Simulation summary

α-cristobalite SiO2(101) surface with 4.9 single silanol groups per nm², band of the torsion of OH bonded to Si (one mode per cell) at the reacting site after the step O-HfCl3* + glycol → O-HfCl2(OCH2CH2OH)* + HCl (earlier: HfCl4 binds at O-H and loses Cl as HCl), simulation cell of 1.6 nm²
functional: rev-vdW-DF2
remark: not checked against measurements; the product may have lower forms
per-cell infrared absorption intensity for light polarized normal to the surface: 4.6 km/mol